Calculated properties

the aqueous cleavage of the Sn-O bond of Sn(OH)3-OSn(OH)2CH3 (a cluster model of a tin-oxo resist) by H2O2 (keeping its O-O bond) (3 further explicit waters, etchant at 1 mol/L, a path on which the metal first binds the new group) was studied in ωB97M-V/C-PCM//B3LYP-D4 (remark: this method missed its lab check; in ωB97M-V/SMD it lies below a neighboring minimum, so is no barrier from that side; includes the metal's uptake of water; the metal may hold too few waters; forms with a further bridge, which can be much lower, were left out), where its Gibbs energy of the second transition state relative to the separated reactants (H transfer, 25 °C) equals -56.1 kJ/mol.
Within LC-ωPBE-D3(BJ)/SMD//B3LYP-D4, the aqueous oxidation of the Ge-Se bond of GeH2(OH)-SeGeH3 (a cluster model of GeSe) by Br2 (3 further explicit waters, etchant at 1 mol/L, multistep oxidation) (remark: this method missed its lab check; no saddle was found, so a constrained structure stands in for it) is found to have a Gibbs energy of the second transition state relative to the separated reactants (Ge-O forms, Ge-Se breaks and Br-Br breaks, 25 °C) of 13.5 kJ/mol.
Within PBE0-D3(BJ)/SMD//B3LYP-D4, the aqueous cleavage of the Ti-N bond of Ti(OH)3-NHTi(OH)3 (a cluster model of the oxidised surface of a nitride of Ti) by NH2OH (by its O) (3 further explicit waters, etchant at 1 mol/L, a path on which the metal first binds the new group) (remark: this method missed its lab check; no saddle was found, so a constrained structure stands in for it; includes the metal's uptake of water; the metal may hold too few waters; forms with a further bridge, which can be much lower, were left out) is found to have a Gibbs energy of the second transition state relative to the separated reactants (Ti-N breaks, 25 °C) of -10.3 kJ/mol.
Within LC-ωPBE-D3(BJ)/SMD//B3LYP-D4, the aqueous cleavage of the Si-O bond of Si(CH2NH2)(OH)2-OSiH3 (a cluster model of a low-k film or a silane's monolayer) by HF with H3O⁺ (3 further explicit waters, etchant at 1 mol/L, its parts already together, associative path) (remark: this method missed its lab check; in ωB97M-V/SMD it lies below a neighboring minimum, so is no barrier from that side) is found to have a Gibbs energy of the second transition state relative to the separated reactants (H transfer, 25 °C) of -41.1 kJ/mol.